{"formula": "NiIr3", "sg": "Pmmm", "xc": "r²SCAN", "3d-projected local density of states at the Fermi level per eV per nickel atom": 0.97, "5d-projected local density of states at the Fermi level per eV per iridium atom": 0.80}
{"formula": "orthorhombic CrMnPt2", "sg": "Pmmm", "xc": "r²SCAN", "density of states at the Fermi level [per eV per atom]": 0.53}
{"formula": "tetragonal BaPdAlSi2", "sg": "I-4m2", "xc": "r²SCAN", "unscreened Drude plasma frequency ħω_p [eV]": 4.12, "minimum unscreened plasma energy over polarizations [eV]": 3.11, "first (lowest) plasmon energy [eV]": 12.84, "solar absorptivity of the opaque material [%]": 49, "T_vis of a 10 nm film [%]": 24, "spectral width of the indefinite-permittivity range [eV]": 0.00}
{"formula": "monoclinic Al2TiBr8", "sg": "C2/c", "xc": "r2SCAN+U+rVV10", "rigidity modulus [GPa]": 6.9, "tensile modulus [GPa]": 17.5, "Poisson's ratio (μ)": 0.26, "crystallographic density D_x [g/cc]": 3.67, "hydrostatic bulk modulus [GPa]": 11.4, "universal elastic anisotropy index": 1.1}
{"formula": "orthorhombic Ca3Pt3Cu", "sg": "Cmcm", "xc": "r²SCAN", "Cu-site V_zz [×10²¹ V/m²]": 5.27, "asymmetry parameter of the electric field gradient at Cu": 0.71, "modulus of the copper nuclear quadrupole coupling e²Qq/h [MHz]": 28.0, "frequency of the uppermost Cu NQR line [MHz]": 15.1}
{"formula": "monoclinic Ca2LaCo4Ga2", "sg": "C2/m", "xc": "r²SCAN", "electron occupation of the 5d subshell per lanthanum atom": 2.2, "DOS-weighted average of E − E_F over occupied La 5d states [eV]": -2.23, "electron occupation of the 4f subshell per lanthanum atom": 0.2, "DOS-weighted average of E − E_F over occupied La 4f states [eV]": -1.54, "electron occupation of the 3d subshell per cobalt atom": 7.9, "DOS-weighted average of E − E_F over occupied Co 3d states [eV]": -2.05}
{"formula": "orthorhombic Nb12PtGa3", "sg": "Pmmm", "xc": "r²SCAN", "small-sphere absorption in water over the 400–700 nm range [μm²/μm³]": 11, "small-sphere absorption in water over the 700–1350 nm range [μm²/μm³]": 3.7}
{"formula": "Nb4NiSi", "sg": "P4/mcc", "xc": "r²SCAN", "ΔE_f [eV per atom]": -0.4}
{"formula": "trigonal RbHgScCl6", "sg": "P-31c", "xc": "r2SCAN+rVV10", "occupied Cl 3p band center relative to the valence band maximum [eV]": -1.52}
{"formula": "Sr2Mg6Al3", "sg": "P-62m", "xc": "r²SCAN", "ε_2^inter(0.5 eV)": 111, "ε_2^inter(0.75 eV)": 56, "ε_2^inter(1 eV)": 29, "ε_2^inter(1.25 eV)": 28, "ε_2^inter(1.5 eV)": 19, "ε_2^inter(2 eV)": 14}
{"formula": "tetragonal Ca2AgZn", "sg": "P4/mmm", "xc": "r²SCAN", "mean Bader atomic volume of calcium [Å3]": 15.3, "mean Bader atomic volume of silver [Å3]": 35.3, "mean Bader atomic volume of zinc [Å3]": 33.0}
{"formula": "α-FeC2O4·2H2O", "xc": "r2SCAN+U+rVV10", "E above hull [meV per atom]": 41, "crystallographic density D_x [g/cc]": 2.52}
{"formula": "orthorhombic Ca2PdAuAl4", "sg": "Amm2", "xc": "r²SCAN", "perceptual lightness L*": 75, "a* (CIELAB colour)": 3, "CIELAB b*": -4, "metric chroma C*_ab": 5}
{"formula": "tetragonal Mn2FeInC", "sg": "P4/mmm", "xc": "r²SCAN", "In-site V_zz [×10²¹ V/m²]": -2.66, "asymmetry parameter of the electric field gradient at In": 0.18, "modulus of the indium nuclear quadrupole coupling e²Qq/h [MHz]": 49.7, "frequency of the uppermost In NQR line [MHz]": 8.26, "C-site V_zz [×10²¹ V/m²]": 0.80, "asymmetry parameter of the electric field gradient at C": 0.94}
{"formula": "K3Cr(CO3)(PO4)", "sg": "P21/m", "xc": "r2SCAN+U", "local magnetic moment on Cr [μB]": 3.11}
{"formula": "orthorhombic BaEr2Te4", "sg": "Pnma", "xc": "r2SCAN+rVV10 shifted to the HSE06 gap", "real part of the refractive index for E ∥ a at 589 nm": 3.08, "index of refraction for b-polarized light (589 nm)": 3.23, "refractive index n_c at 589 nm": 3.16}